Within PBEsol on rescaled r2SCAN geometries, S trapped at a vacancy of Si in RuSi [Pm-3m] (S next to 8 Ru and 5 Si, including the vacancy's formation, S taken from S2 gas, removed Si referred to the pure element) (remark: not checked against measurements) is found to have a dissolution energy neglecting zero-point vibrations of 1.49 eV and an energy of solution corrected for zero-point vibrations using r2SCAN frequencies of 1.51 eV. Within transition-state theory on r2SCAN+rVV10, the reaction AlMe3 → C3H8Al* + H* (by C-H scission; AlMe3 = trimethylaluminium) at a full inhibitor layer of acetic acid (bound by AcOH → C2H3O2* + ½ H2; 7.6 per nm²), less one molecule per cell, on bare Ru(0001) (1.57 nm² cell, gas at 10 Pa) (remark: not checked against measurements; an unconfirmed saddle; assumes that the H is carried off; the inhibitors move aside, over an unknown barrier; with estimated vibrations) is found to have a log10 of the net turnover frequency in s⁻¹ at 150 °C, neglecting competing reactions of 4.3, a log10 of the net turnover frequency in s⁻¹ at 250 °C, neglecting competing reactions of 3.6 and a log10 of the net turnover frequency in s⁻¹ at 350 °C, neglecting competing reactions of 2.9. Within r2SCAN, the Cu atom at the Σ3 twist boundary on the (110) plane of bcc Mo (ground-state solute position, one solute per 0.84 nm² of boundary) is found to have a closest Cu-Mo separation at the solute atom of 2.67 Å, a Bader charge of the copper solute of -0.41 e and a Cu solute Voronoi volume of 15.6 Å³. Within PBEsol (partly with r2SCAN force constants) + T-matrix and Boltzmann transport, a Gd_{Mg} center in magnesium monoxide [Fm3̄m, No. 225] (charge state +1, free-carrier scattering neglected, defect concentration 1 × 10²⁰ cm⁻³, T = 300 K, RTA) (remark: the same calculation in r2SCAN missed its lab check on dopants that give free carriers; the defect's scattering is probably a little low) is found to have a frequency at which the cumulative κL reaches 50% of its total of 6.6 THz and a phonon mean free path (MFP) at which cumulative κ reaches 50% of the total of 20 nm.